Calculated properties

(110) AgBaAsTe3 surface (space group P21/m), 7.8 Å film / DFT-PBEsol / ionization potential: 4.1 eV
V2MgO2F8, neutral v(F) defect (site 2 of 3) in a sheet, 26-atom cell, from the pure elements / DFT-PBEsol / defect formation energy: 3.7 eV
MoWSnS6 (space group Cm) / r²SCAN+D3(BJ) (remark: doubtful) / hole mass (harmonic mean over directions): 1.276 m_e
ZnNi4O5, thin film exposing the (001) face, about 7 Å thick ({110} on the underlying cubic axes), with Mn for the outermost Ni / PBEsol+SOC / density of states within about 0.2 eV of the Fermi level: 0.386 states/eV per atom / largest spin moment on one atom: 4.237 μB / largest orbital moment on one atom, in size: 0.122 μB
Ga5PAs3Sb (space group Cm) / DFT-HSE06 / volume: 23 Å³ per atom
BiGaSn3In3 (space group Pmm2) / DFT-PBEsol / mean distance from Sn to its 12 nearest neighbours: 3.344 Å
(010) GaScY2N4 surface (space group C2/m), 6.5 Å film / DFT-r2SCAN / ionization potential: 3.4 eV
Al5IrTi (space group P4/mmm), Ru(Ir) defect, 1 in 4 / r²SCAN+SOC / density of states within about 0.4 eV of the Fermi level: 0.385 states/eV per atom
CdNi4Yb (space group F-43m), Fe(Ni) defect, 1 in 16 / OFR2 (remark: doubtful; 4f moments left out) / density of states within about 0.4 eV of the Fermi level: 1.004 states/eV per atom / net spin moment of the cell: 5.643 μB
(110) Al3ZnRu2 surface (space group P4/mmm), 8.8 Å film / DFT-PBEsol / density of states within about 0.2 eV of the Fermi level: 0.383 states/eV per atom
Cd2Mg2S2TeSe (space group P4/mmm) / DFT-PBEsol / energy of mixing from MgCdSSe and MgCdSTe in the P4/mmm structure: 17.10 meV/atom
Y3LaAs4 (space group Cmmm) / DFT-r2SCAN / lattice constant a: 8.377 Å / lattice constant b: 11.84 Å / lattice constant c: 4.189 Å
Ag3CrS4 (space group I-42m) / PBEsol+DMFT / largest lasting moment of a d shell in the paramagnet: 1.098 μB / largest instantaneous moment of a d shell: 2.177 μB
Mo2SSeTe2 (space group Cm), two-dimensional (2D) nanosheet, 1 layer / HSE06+D3 (remark: doubtful) / electron affinity: 3.7 eV
Al3As2Sb (space group Pm), neutral V(Sb) defect (site 1 of 2), 48-atom cell / PBEsol+D3(BJ) / net spin moment of the cell: 0.997 μB / largest spin moment on one atom: 0.096 μB
Mg3MnO4 (space group I4/mmm), (100) surface, 4.3 Å film / PBEsol+SOC (remark: not the ground state) / ionization potential: 2.7 eV
chalcopyrite CuGaS2 (space group I-42d), B substituting for Cu, 1 in 8 / DFT-HSE06 / calculated gap between filled and empty levels: 0.000 eV
(110) AgAuScY surface (space group F-43m), 9.8 Å film / r²SCAN+D3(BJ)-ATM / work function: 3.4 eV
BaLiP (space group P-6m2), Sc(Ba) defect, 1 in 8 / TM (remark: doubtful: the moment doesn't fit the electron count, so bands are partly filled on this k-mesh) / net spin moment of the cell: 0.889 μB / largest spin moment on one atom: 0.277 μB
Sc3Te4 (space group Pbam), neutral V(Sc) defect (site 2 of 2), 28-atom cell / r²SCAN+SOC / density of states within about 0.4 eV of the Fermi level: 0.167 states/eV per atom
In2Ga2PAs3 (space group C2), Te substituting for As (site 1 of 2), 1 in 12 / DFT-r2SCAN / lattice constant a: 13.00 Å / lattice constant b: 5.906 Å / lattice constant c: 5.906 Å / mean distance from the doped site to its 4 nearest neighbours: 2.795 Å / change in volume per atom: 2.717 %
Al4GaAg3La2 (space group P-4m2), neutral V(La) defect, 30-atom cell, from the pure elements / r²SCAN+SOC (remark: doubtful: it includes the strain energy of another functional's geometry) / defect formation energy: 4.3 eV
(100) InPt2U2 surface (space group P4/mbm), 7.7 Å film / DFT-r2SCAN (remark: not the ground state) / calculated band gap: 0.0 eV [lab value: bulk InPt2U2 (U3Si2 type, P4/mbm): band gap 0 eV (a metal, no gap)]
(10-10) Bi4Pt3Te2 surface (space group P31m), 12.2 Å film / HISS / work function: 4.9 eV
BaSrCu2Si2, (11-20) film, about 8 Å thick, with La for the outermost Ba / DFT-PBEsol / work function: 3.5 eV
(001) RbO4I surface (space group I41/a), 9.7 Å film / DFT-PBEsol (remark: doubtful: two programs disagree under PBEsol) / calculated smallest direct gap: 2.479 eV
YLa5O9 (space group P31m) / DFT-r2SCAN / lattice constant a: 6.738 Å / lattice constant c: 6.066 Å
Al2In3N5 (space group R-3m), neutral V(In) defect (site 1 of 2), 40-atom cell / DD-r²SCANH / calculated widest gap near the Fermi level: 1.361 eV / calculated gap between filled and empty levels: 0.000 eV [lab value: Al0.40In0.60N (alloy, P63mc): optical gap 2.3 eV (film, 298 K, apparent gap, high residual carrier concentration, optical transmittance)]
MoTaS2Se2 (space group Pmc21), two-dimensional (2D) nanosheet, 2 layers / HSE06+D3(BJ) / calculated band gap: 0.0 eV
(100) Cr2ScYO8 surface (space group I-4m2), 3.5 Å film / DFT-HSE06 / largest spin moment on one atom: 0.855 μB
ReSc6O12 (space group R-3) / DFT-HSE06 / net moment: 0.1 μB per atom
Cd5ZnS3Se3 (space group Pm), neutral Cd vacancy (site 4 of 5), 24-atom cell, from the pure elements / AM05 (remark: doubtful: it includes the strain energy of another functional's geometry) / defect formation energy: 3.5 eV